Computed values

formula, space group, case, functional, result
Bi2NiMg6, P-62m, -, r²SCAN, average volume per atom 22.4 Å³/atom
NbRuP, Pnma, -, r²SCAN, average Bader volume per Nb atom 13.1 Å³; average Bader volume per Ru atom 14.9 Å³; average Bader volume per P atom 14.3 Å³
C5H10Br2O2, P21/c, -, r2SCAN + spin-orbit coupling, spin splitting of the valence band 0.00 meV; valence-band linear Rashba/Dresselhaus spin-splitting coefficient 0.00 eV Å; magnitude of the conduction-band spin splitting 0.00 meV; spin-splitting coefficient αCB 0.00 eV Å
CaCu5-type LaNi5, P6/mmm, -, r²SCAN, ρλ along the worst axis 14.4 ×10⁻¹⁶ Ω m²; transport spin polarisation 7 %
Y2Ta4In3C3, C2/c, -, r²SCAN, formation energy per atom -0.59 eV atom⁻¹
Cu3Mn2Sb4, P63/mmc, -, r²SCAN, net magnetic moment μ 0.67 Bohr magnetons per atom
Ru4MoZr5, P4/mmm, -, r²SCAN, bare plasma frequency ωpl 4.57 eV; Fermi velocity vF (rms) 5.54 ×10⁵ m/s; product of resistivity and mean free path 14.5 ×10⁻¹⁶ Ω m²; smallest intraband plasma frequency 3.53 eV; largest intraband plasma frequency 5.02 eV; ρ × λ (best axis) 11.7 ×10⁻¹⁶ Ω m²
ZnPdEr, P-62m, -, r²SCAN, wavelength of the reflectance dip 520 nm; reflectance R(λ_dip) 46 %
Cs2KMgF6, Fm-3m, -, r²SCAN, minimum magnesium–fluorine bond distance d_min 1.97 Å; minimum potassium–fluorine bond distance d_min 2.56 Å; minimum cesium–fluorine bond distance d_min 3.22 Å
PtNi2Sb, P4/mmm, -, r²SCAN, net magnetic moment μ 0.00 Bohr magnetons per atom
ZnV2, P21/m, -, r²SCAN, formation energy per atom -0.04 eV atom⁻¹
Hg5SeS4, P3m1, -, r2SCAN+rVV10, average QTAIM charge of Hg 0.56 e; average QTAIM charge of Se -0.44 e; average QTAIM charge of S -0.59 e
LaIr, Pnma, -, r²SCAN, ρλ along the worst axis 60.8 ×10⁻¹⁶ Ω m²
Y6Ir2O, P21/c, -, r²SCAN, total spin magnetic moment with spin-orbit coupling 0.25 μB per formula unit
Au2CdI4, I-4, -, r2SCAN+rVV10, minimum gold–iodine bond distance d_min 2.78 Å; minimum cadmium–iodine bond distance d_min 2.81 Å
In8AuCa2, P4/mmm, -, r²SCAN, real part ε1 of the complex permittivity for 633 nm light -22; imaginary relative permittivity (2nk) at 633 nm 20
ZnAuAgY, F-43m, -, r²SCAN, interband part of Im ε(ω) at a photon energy of 0.5 eV 78; interband part of Im ε(ω) at a photon energy of 0.75 eV 54; interband part of Im ε(ω) at a photon energy of 1 eV 32; interband part of Im ε(ω) at a photon energy of 1.25 eV 20; interband part of Im ε(ω) at a photon energy of 1.5 eV 14; interband part of Im ε(ω) at a photon energy of 2 eV 6.4
GaZrRu2, Fm-3m, -, r²SCAN, 4d-projected electron count per Ru site in the occupied bands 7.4; barycentre of the filled part of the Ru 4d band referenced to the Fermi energy -1.89 eV; 4d-projected electron count per Zr site in the occupied bands 2.9; barycentre of the filled part of the Zr 4d band referenced to the Fermi energy -2.43 eV; 4s-projected electron count per Ga site in the occupied bands 1.1; barycentre of the filled part of the Ga 4s band referenced to the Fermi energy -6.85 eV
calcium monocarbide, C2/m, -, r2SCAN+rVV10, bulk elastic modulus 32 GPa
SnPd2Mg8, C2/m, 119Sn Mössbauer spectrum, r²SCAN, isomeric shift of Sn referred to CaSnO3 or SnO2 2.10 mm/s; quadrupole splitting (QS) at the Sn site -0.62 mm/s; Vzz(Sn) 7.49 ×10²¹ V/m²; (Vxx − Vyy)/Vzz at the Sn site 0.05
Sr3Ag2Sn3, Cmcm, -, r²SCAN, unscreened Drude ħω_p 2.81 eV; lowest principal unscreened plasma frequency 2.16 eV; ħω of the lowest plasmon 11.64 eV; solar absorptance αs (opaque) 52 %; visible light transmission (VLT) through a 10 nm film 26 %; spectral width of the indefinite-permittivity range 0.00 eV
Zn4Al3, P-1, -, r²SCAN, stiffness matrix element C11 179 GPa; stiffness matrix element C12 42.4 GPa; stiffness matrix element C13 46.1 GPa; stiffness matrix element C22 149 GPa; stiffness matrix element C23 75.4 GPa; stiffness matrix element C33 144 GPa
NpSe3, P21/m, -, r2SCAN+rVV10, formation energy per atom -1.24 eV atom⁻¹
Mo6W5V, Immm, -, r²SCAN, electronic density of states at the Fermi level N(EF) 0.44 per eV per atom
Sr3Sc2ZrAs6, C2/m, -, r2SCAN+rVV10, minimum zirconium–arsenic bond distance d_min 2.75 Å; minimum scandium–arsenic bond distance d_min 2.77 Å; minimum strontium–arsenic bond distance d_min 3.09 Å
AgRbS, P63/mmc, -, r2SCAN+rVV10, average volume per atom 26.3 Å³/atom
VTi2Te6, C2/m, -, r2SCAN+rVV10, density of states at the Fermi level with spin-orbit coupling 0.32 per eV per atom
Pd2Pt5Ag, Pbam, -, r²SCAN, formation energy per atom -0.01 eV atom⁻¹
FeGeMoO6, P42nm, -, r2SCAN+U, maximum local spin magnetic moment μ_spin within a sphere 3.99 Bohr magnetons; energy change from the most favourable altermagnetic order to the most favourable competing order -25 meV per magnetic atom
Ga3RhCa4, Pmm2, -, r²SCAN, stiffness matrix element C44 24.8 GPa; stiffness matrix element C55 25.0 GPa; stiffness matrix element C66 33.8 GPa
Pd2AuBi, P4/mmm, -, r²SCAN, electronic density of states at the Fermi level N(EF) 0.32 per eV per atom
Ca2Ir3PdGa4, P-4m2, -, r²SCAN, interband part of Im ε(ω) at a photon energy of 0.5 eV 59; interband part of Im ε(ω) at a photon energy of 0.75 eV 60; interband part of Im ε(ω) at a photon energy of 1 eV 39; interband part of Im ε(ω) at a photon energy of 1.25 eV 30; interband part of Im ε(ω) at a photon energy of 1.5 eV 27; interband part of Im ε(ω) at a photon energy of 2 eV 22